Simulation summary

According to OFR2, orthorhombic WCr (space group Imma, #74) has a density of states N(E) averaged over approximately E_F ± 0.2 eV of 0.585 states/eV per atom and a mean Fermi speed of 5.341 10⁵ m/s.
According to PBEsol, rhombohedral TaMoN (space group R3m, #160) has a density of states N(E) averaged over approximately E_F ± 0.2 eV of 0.592 states/eV per atom, a mean Fermi speed of 4.069 10⁵ m/s, a G_VRH of 83.86 GPa, a polycrystalline Young's modulus (Hill) of 230.3 GPa, a stiffness matrix element C11 of 410.2 GPa and a stiffness matrix element C12 of 226.7 GPa.
According to PBEsol, orthorhombic Au8Ag3Al2(010) (space group Cmmm, #65) (film 14.9 angstroms in thickness) (remark: doubtful) has a density of states N(E) averaged over approximately E_F ± 0.2 eV of 0.265 states/eV per atom.
According to HSE06, tetragonal Y3ScAl4(110) (space group P4/mmm, #123) (film 4.9 angstroms in thickness) has a density of states N(E) averaged over approximately E_F ± 0.2 eV of 0.562 states/eV per atom.